{"formula": "diamond cubic Si", "sg": "Fd-3m", "case": "S on Si's site next to a vacancy of Si, in its lowest form at each charge", "xc": "HSE06", "formation enthalpy change ΔH_f of the defect (q = -1, E_F = E_VBM) at -1.5% hydrostatic volumetric strain [meV]": -192, "formation enthalpy change ΔH_f of the defect (q = -1, E_F = E_VBM) at +1.5% hydrostatic volumetric strain [meV]": 161, "E_form(ε = +1%) − E_form(ε = 0), uniaxial σ ∥ [110], q = -1, E_F = E_V, lowest-energy orientation [meV]": -29}
{"formula": "α-quartz silicon dioxide", "case": "hafnium atom occupying a silicon lattice site complexed with interstitial fluorine, net spin 0 μB at charge +1 and 1 μB at charge 0, in a metastable form at charge +1", "xc": "HISS", "remark": "the same atoms are lower as another defect; a lower electronic state was found; such values missed their lab check", "E_em^vert (e⁻ capture, initial q = +1) [eV]": 2.93, "vertical photoionization energy for hole emission from charge state +1 [eV]": 6.05}
{"formula": "bixbyite indium sesquioxide", "case": "interstitial nitrogen, charge +2, spin 1/2, about C1 symmetry, nucleus: In with 5 O at 2.11 to 2.16 Å, 3.28 Å from the atom with the most spin", "xc": "HSE06", "remark": "the isotropic part lacks core polarization", "Fermi contact hyperfine parameter a of ¹¹⁵In [MHz]": 39.9, "¹¹⁵In anisotropic HF coupling A_aniso (A∥ = A_iso + 2A_aniso) [MHz]": 2.57}
{"formula": "bare TiN(100)", "case": "C atom (bonded to 2 H and 2 F) of intact adsorbed CH2F2, coverage 0.86 per nm²", "xc": "r²SCAN ΔSCF on r²SCAN+rVV10 geometries", "remark": "not checked against measurements", "ΔE_B(C 1s), initial-state part (vs. C bound to 2 H and 2 F in gas-phase CH2F2, adsorbate-free surface WF added) [eV]": 0.76}